We ran r2SCAN on intermetallic FePd$_{2}$Au (space group I4/mmm, #139) and found that its first-stage gravimetric S uptake capacity is 3.3 %.
When Co2SiB (space group P21) is calculated with r2SCAN, the first-stage gravimetric S uptake capacity is 61.4 %.
We ran r2SCAN on Fe$_{2}$AsSe$_{3}$ (space group Pm, #6) and found that its first-stage gravimetric S uptake capacity is 3.8 %.
We ran r2SCAN on NiP (nickel monophosphide) (space group Cmc2$_{1}$, #36) and found that its first-stage gravimetric S uptake capacity is 35.8 %.